Simulation summary

Within r2SCAN, a (010)-oriented HfMoO₅ surface (space group Cm) (7.7 Å thick film) is found to have a surface formation energy of 0.35 J m-2.

a (010)-oriented MgCdZn₂O₄ surface (space group Amm2) (12.0 Å thick film) was studied in PET-OMat-S (machine-learned potential), where its surface formation energy equals 2.15 J m-2.

Within PET-OMAD-S (machine-learned potential), a (110)-oriented NaC surface (space group I4₁/acd) (4.8 Å thick film) is found to have a surface formation energy of 0.40 J m-2.

a (0001)-oriented LiZn₃ surface (space group P6₃/mmc) (4.4 Å thick film) was studied in LDA (remark: doubtful: it includes the strain energy of another functional's geometry), where its surface formation energy equals 1.00 J m-2.

The (11-20) surface of PbCdTe2 (space group R-3m) (4.4 Å film) was studied in PBEsol, where its surface formation energy equals 0.21 J m-2.

The (100) surface of KMnP (space group P4/nmm) (9.5 Å film) was studied in SevenNet-0 (machine-learned potential) (remark: not the ground state), where its surface formation energy equals 0.58 J m-2.

The (10-10) surface of ZrHfC2 (space group R-3m) (4.7 Å film) was studied in r2SCAN, where its surface formation energy equals 4.17 J m-2.

a (010)-oriented monoclinic Ba₂BiTaO₆ surface (12.2 Å thick film) was studied in PBE, where its surface formation energy equals 0.59 J m-2.

a (11-20)-oriented AgAl surface (space group P-6m2) (5.8 Å thick film) was studied in PBEsol, where its surface formation energy equals 1.04 J m-2.

a (010)-oriented In₂Ga₂AlP₅ surface (space group Cm) (4.0 Å thick film) was studied in PET-OMAD-S (machine-learned potential), where its surface formation energy equals 0.68 J m-2.

a (0001)-oriented beta-Ge₃N₄ surface (space group P6₃/m) (4.6 Å thick film) was studied in PET-OMAD-S (machine-learned potential), where its surface formation energy equals 2.17 J m-2.

Within PBEsol, a (010)-oriented HfSnO₄ surface (space group P2₁/c) (7.2 Å thick film) is found to have a surface formation energy of 1.40 J m-2.

a (0001)-oriented alpha-quartz SiO₂ surface (5.4 Å thick film) was studied in PBE+D3(BJ) (remark: doubtful: it includes the strain energy of another functional's geometry), where its surface formation energy equals 2.41 J m-2. When SiO2 (quartz, P3121) is measured, the mean surface energy is 0.78 J/m² (powder).

a (010)-oriented Ga₃Al₂AsSb₄ surface (space group Cm) (8.6 Å thick film) was studied in SCAN (remark: doubtful: it includes the strain energy of another functional's geometry), where its surface formation energy equals 0.63 J m-2.

Within MACE-MPA-0 (machine-learned potential), a (100)-oriented orthorhombic ZnSb surface (space group Pbca) (9.4 Å thick film) is found to have a surface formation energy of 0.34 J m-2.

a (11-20)-oriented Ga₂Al₃As₄Sb surface (space group R3m) (8.3 Å thick film) was studied in PBE+D3(BJ) (remark: doubtful: it includes the strain energy of another functional's geometry), where its surface formation energy equals 0.80 J m-2.

Within PBE, the (10-10) surface of CoNi2Si6 (space group P-3m1) (13.2 Å film) is found to have a surface formation energy of 1.51 J m-2.

Within PBE+U, a (110)-oriented VNbO₄ surface (space group I4₁md) (4.7 Å thick film) (remark: doubtful: it includes the strain energy of another functional's geometry) is found to have a surface formation energy of 0.91 J m-2.

Within PBE, a (11-20)-oriented NiAgAl₂ surface (space group R-3m) (4.2 Å thick film) (remark: doubtful: it includes the strain energy of another functional's geometry) is found to have a surface formation energy of 1.27 J m-2.

The (001) surface of tetragonal scheelite BiVO4 (space group I41/a) (5.8 Å film) was studied in r2SCAN (remark: doubtful: it includes the strain energy of another functional's geometry), where its surface formation energy equals 0.38 J m-2.

a (001)-oriented Ni₃In₂Sb₂ surface (space group C2/m) (14.9 Å thick film) was studied in PET-OMat-S (machine-learned potential), where its surface formation energy equals 0.60 J m-2.

a (110)-oriented MgO surface (space group Fm-3m) (22.3 Å thick film) was studied in rigid-ion Morse (force field), where its surface formation energy equals 2.02 J m-2. In experiments on MgO (Fm-3m), the mean surface energy is 1.2 J/m² (298 K).

a (100)-oriented CuMgS₂ surface (space group C2/m) (6.7 Å thick film) was studied in MACE-MPA-0 (machine-learned potential), where its surface formation energy equals 0.24 J m-2.

a (110)-oriented body-centered tetragonal Sn surface (space group I4/mmm) (20.1 Å thick film) was studied in PET-MAD-S 1.6 (machine-learned potential), where its surface formation energy equals 0.36 J m-2. Experimentally, Sn (I41/amd) has a mean surface energy of 0.673 J/m² (at melting point, in vacuum, zero creep).